compound, space group, case, theory, remark, result, expt.
YOCl, R-3m, -, HSE06+D3, -, calculated widest gap near the Fermi level 5.854 eV; calculated gap between filled and empty levels 5.854 eV, -
Li9Si2Ge, Immm, -, DFT-PBEsol, -, density of states within about 0.4 eV of the Fermi level 0.331 states/eV per atom; energy of mixing from Li3Ge and Li3Si in the Fm-3m structure 0.046 meV/atom, -
magnesium iridium silicide (Mg2Ir2Si), C2/m, "Au at the Ir position, 1 in 12", DFT-r2SCAN, -, lattice constant a 8.611 Å; lattice constant b 8.636 Å; lattice constant c 4.387 Å; mean distance from the doped site to its 9 nearest neighbours 2.794 Å; change in volume per atom 0.490 %, -
platinum telluride (PtTe), R-3m, "Sn at the Pt position, 25% Sn", DFT (LDA), -, density of states within about 0.4 eV of the Fermi level 0.567 states/eV per atom, -
MgRhPdZn, F-43m, "(110) surface, 8.6 Å film", DFT-r2SCAN, doubtful, density of states within about 0.2 eV of the Fermi level 0.310 states/eV per atom, -
MgBe2Zn2S5, R3m, "Ga substituting for Zn (site 2 of 2), 1 in 6", PET-OMat-S (machine-learned potential), -, substitution energy 1.2 eV, -
TaNb5As3P3, Imm2, "neutral Nb vacancy defect (site 2 of 5), 48-atom cell", DFT-r2SCAN, -, mean outward shift of the defect site's first shell of neighbours -0.010 Å; largest shift of a host atom 0.093 Å, -
ScZn2 intermetallic, P63/mmc, "neutral Zn vacancy defect (12-fold site), 36-atom cell, Zn-rich", DFT-r2SCAN, -, formation energy 1.7 eV, -
MnCo2Sn, Fm-3m, -, DFT-r2SCAN, -, density of states within about 0.4 eV of the Fermi level 0.550 states/eV per atom; spin polarisation near the Fermi level -1.01 %; largest spin moment on one atom 3.465 μB, "ordered moment 4 μB (L2_1, for Mn)"
magnesium cadmium sulfide (MgCd4S5), R3m, -, EV93, -, electron effective mass 0.22 m_e, -
niobium platinum germanide (NbPtGe), P-6m2, "neutral Ge-on-Nb antisite, 36-atom cell, from the pure elements", DFT (LDA), doubtful: it includes the strain energy of another functional's geometry, formation energy 1.3 eV, -
BaPt2Zn4 intermetallic, P42/mnm, "(100) slab, 7.9 Å film", DFT-HSE06, doubtful: it includes the strain energy of another functional's geometry, surface energy 1.1 J/m2, -